According to r2SCAN+rVV10//rev-vdW-DF2, H2O adsorbed on Rh(111) precovered with 1.9 (Cp) per nm² (1.57 nm² cell) (remark: the same calculation in rev-vdW-DF2 missed its lab check on clean surfaces; the slab's lower magnetic state isn't used; the clean surface's cell may differ in width; it binds differently on the clean surface) has a change in adsorption energy from the clean surface (positive if weaker) of 0.17 eV.
At the r2SCAN+rVV10//rev-vdW-DF2 level, Ir(CH₂CHCH₂)(CO)₃ on O/Ir(111) at an O precoverage of 7.4 atoms/nm² (periodic surface cell of 1.61 square nanometres) (remark: the same calculation in rev-vdW-DF2 missed its lab check on clean surfaces; a ligand is bound by another atom than usual; an adsorbed state may be short-lived; a bond is so stretched that an adsorbate may be little more than its pieces; it may split as it lands) shows a change in adsorption energy from the clean surface (positive if weaker) of 1.34 eV.
According to optB88-vdW//rev-vdW-DF2, SiH₂Cl₂/RhSi(011) (MnP-type, b < a < c setting, Si-terminated) with 8.8 Cl/nm² preadsorbed (periodic surface cell of 1.58 square nanometres) (remark: the same calculation in rev-vdW-DF2 missed its lab check on clean surfaces; an adsorbed state may be short-lived) has a change in adsorption energy from the clean surface (positive if weaker) of 0.11 eV.
According to optB88-vdW//rev-vdW-DF2, Si₃H₈ adsorbed on a silicon-terminated Mo₃Si(110) slab precovered with 14.8 fluorine atoms per nm² (periodic surface cell of 1.35 square nanometres) (remark: the same calculation in rev-vdW-DF2 missed its lab check on clean surfaces; the surface itself rearranges; the layer rearranges into a lower form than its reference; it may split as it lands; may include a further rebuilding of the surface; it binds differently on the clean surface) has a change in adsorption energy from the clean surface (positive if weaker) of 1.38 eV.